DFT results

## SrTiIrAl [F-43m]
DFT-PBEsol results
remark: doubtful
mean electronic relative permittivity: 35.65
long-wavelength refractive index (mean over directions): 5.971

## Cu2Rb2STe [No. 38]
EV93 results
mean electronic relative permittivity: 4.042
long-wavelength refractive index (mean over directions): 2.011

## BiAgRbCs [No. 38]
DFT-PBEsol results
remark: doubtful
mean electronic relative permittivity: 7.888
long-wavelength refractive index (mean over directions): 2.808

## InCaAsS [No. 160]
DFT-PBEsol results
remark: doubtful
mean electronic relative permittivity: 10.41
long-wavelength refractive index (mean over directions): 3.227